First-principles data

Task: estimate the r²SCAN result for Cs2Ag2ThS4 (C2/m).
Answer: ε(0) 11.2

Task: estimate the GGA-PBEsol result for Be2Si2As3P (#5) (remark: doubtful).
Answer: ε(0) 11.6

Q: What does GGA-PBEsol give for beta′-MoO3 (P21/c) (+6.75% shear strain between [010] and [001])?
A: The ε(0) is 35.8.
Experiment gives unstrained MoO3 (Pnma) a static permittivity of 20 (300 K, average over directions).

Task: estimate the r²SCAN+D3(BJ) result for BaCu2O2 (#141) (+2.25% [001]/[100] shear strain).
Answer: ε(0) 14.4

Q: What does GGA-PBEsol give for BeCdSeTe (#25) (ε_[001] = +1.5%, uniaxial) (remark: doubtful)?
A: The ε(0) is 10.9.

Q: What does GGA-PBEsol give for Li3PTeSe3 (Cm) (+1.5% biaxial strain in the (100) plane, other dimensions held)?
A: The ε(0) is 10.6.

Task: estimate the GGA-PBEsol result for CaLaAsS (#160) (remark: doubtful).
Answer: ε(0) 23.4

Q: What does GGA-PBEsol give for ilmenite-type ZnTiO3 (R-3) (+0.75% uniaxial strain along [0001])?
A: The ε(0) is 26.3.
Measurements on unstrained ZnTiO3 (ilmenite, R-3) find a static permittivity of 19 (ceramic, microwave, 10 GHz).

Q: What does GGA-PBEsol give for ordered K1.75Na0.25Se (#215)?
A: The ε(0) is 7.4.

Task: estimate the GGA-PBEsol result for AgBi3O6 (#10) (remark: doubtful).
Answer: ε(0) 40.4

Q: What does r²SCAN give for γ-TeO2 (-3.6% strain along [100], no Poisson relaxation)?
A: The ε(0) is 16.2.
Experimentally, unstrained TeO2 (paratellurite, P41212) has a static permittivity of 23.44 (single crystal, 300 K).

Q: What does GGA-PBEsol give for Cs3F2Br (P-3m1) (on the lattice of Cs3F2Cl)?
A: The ε(0) is 7.9.